{"formula": "Nb2GaP", "sg": "R-3m", "xc": "LDA", "density of states within about 0.2 eV of the Fermi energy [states/eV per atom]": 0.599, "mean carrier speed at the Fermi energy [10⁵ m/s]": 4.101}
{"formula": "Ag3Cu2In", "sg": "P-6m2", "xc": "PBEsol", "density of states within about 0.2 eV of the Fermi energy [states/eV per atom]": 0.238, "Drude ħω_p (rms average over x, y and z) [eV]": 7.165, "unscreened plasma energy in the basal plane [eV]": 7.076, "c-axis Drude plasma frequency [eV]": 7.340, "orientationally averaged ρλ figure of merit [10⁻¹⁶ Ω m²]": 10.88, "ab-plane ρ × λ [10⁻¹⁶ Ω m²]": 10.41}
{"formula": "HfTi2O", "sg": "Cmmm", "xc": "LDA+SOC", "density of states within about 0.2 eV of the Fermi energy [states/eV per atom]": 0.553, "mean carrier speed at the Fermi energy [10⁵ m/s]": 3.122}
{"formula": "Ag4IrCu", "sg": "I422", "xc": "WC", "density of states within about 0.2 eV of the Fermi energy [states/eV per atom]": 0.547}
{"formula": "Au2In2Sb", "sg": "P-3m1", "xc": "PBEsol", "remark": "doubtful", "density of states within about 0.2 eV of the Fermi energy [states/eV per atom]": 0.388}
{"formula": "Mg2PdAl", "sg": "P6_3/mmc", "xc": "MS-PBEl", "density of states within about 0.2 eV of the Fermi energy [states/eV per atom]": 0.314}
{"formula": "BaInGa2Ge", "sg": "Imm2", "xc": "r2SCAN", "density of states within about 0.2 eV of the Fermi energy [states/eV per atom]": 0.260, "Drude ħω_p (rms average over x, y and z) [eV]": 4.492, "orientationally averaged ρλ figure of merit [10⁻¹⁶ Ω m²]": 22.95}
{"formula": "ZrAuZn4", "sg": "P6/mmm", "case": "-0.8% biaxial strain parallel to (11-20)", "xc": "HSE12s+SOC", "density of states within about 0.2 eV of the Fermi energy [states/eV per atom]": 0.358}
{"formula": "Si5C", "sg": "P3m1", "case": "lattice fixed to that of Ge5C", "xc": "HSE06", "density of states within about 0.2 eV of the Fermi energy [states/eV per atom]": 0.024}
{"formula": "Ge2SSe", "sg": "I-42d", "xc": "optB88-vdW", "density of states within about 0.2 eV of the Fermi energy [states/eV per atom]": 0.361}
{"formula": "Hf4BN", "sg": "Cmmm", "xc": "rSCAN", "density of states within about 0.2 eV of the Fermi energy [states/eV per atom]": 0.502}
{"formula": "L12 Pt3Ga", "sg": "Pm-3m", "xc": "HSE06", "density of states within about 0.2 eV of the Fermi energy [states/eV per atom]": 0.546, "mean carrier speed at the Fermi energy [10⁵ m/s]": 4.152}
{"formula": "HfZr3Zn4", "sg": "Im-3m", "xc": "PBEsol", "density of states within about 0.2 eV of the Fermi energy [states/eV per atom]": 0.260, "G_Hill [GPa]": 51.13, "VRH Young's modulus [GPa]": 134.4, "ν_VRH": 0.315, "speed of sound (longitudinal, polycrystalline) [km s⁻¹]": 4.753, "polycrystalline transverse sound velocity [km s⁻¹]": 2.472}
{"formula": "fluorite-type cobalt disilicide", "sg": "Fm-3m", "case": "(110) in-plane biaxial strain of +3%, no out-of-plane cell relaxation", "xc": "r²SCAN+rVV10", "density of states within about 0.2 eV of the Fermi energy [states/eV per atom]": 0.348, "mean carrier speed at the Fermi energy [10⁵ m/s]": 7.387, "Drude ħω_p (rms average over x, y and z) [eV]": 6.287, "orientationally averaged ρλ figure of merit [10⁻¹⁶ Ω m²]": 9.678, "energy relative to the unstrained structure [meV atom⁻¹]": 29.73, "avg. in-plane stress (+ = tension) [GPa]": 11.74, "experiment": "unstrained CoSi2 (Fm-3m): plasma energy = 5.8 eV (optical)"}
{"formula": "In2NAs", "sg": "P3m1", "xc": "PBEsol", "density of states within about 0.2 eV of the Fermi energy [states/eV per atom]": 0.181, "mean carrier speed at the Fermi energy [10⁵ m/s]": 3.977}
{"formula": "Nb3WSn2", "sg": "Amm2", "xc": "LAK", "density of states within about 0.2 eV of the Fermi energy [states/eV per atom]": 0.440}